Computed values

LAK on r2SCAN geometries gives an O atom (bonded to 2 In and 2 Zn; to 3 In and 1 Zn without the defect; 1.69 Å from the defect) at an O vacancy (charge +2; the missing O was bonded to 2 In and 2 Zn; nearest metals Zn at 1.6 Å, Zn at 1.9 Å, In at 2.5 Å, In at 2.6 Å and Ga at 3.0 Å) in a-InGaZnO<sub>4</sub> model prepared by cooling at 270 K/ps (remark: such values missed their lab check; a learned potential made the glass; includes a lasting rearrangement of the glass) an oxygen-17 quadrupolar coupling C_Q of -2.86 MHz.